DFT results

According to r2SCAN+rVV10, the (0 0 1) surface of NbSbO5 (space group C2/c) has a surface energy of 1.22 J/m².
At the DFT-r2SCAN level, CsLaZnTe3 (space group Cmcm) shows a net magnetic moment of 0.00 μB per atom.
According to DFT-r2SCAN, mercury beryllium sulfide (Hg3BeS4) (space group I-42m) has a density of 6.84 g/cm³, an energy above competing phases of 50 meV/atom and a cohesive energy of 2.56 eV/atom.
At the DFT-r2SCAN level, Hf2W3Re2 intermetallic (space group I4/mmm) shows a density of 18.11 g/cm³, an energy above competing phases of 115 meV/atom, a cohesive energy of 7.55 eV/atom and a states at Fermi level of 0.40 per eV per atom.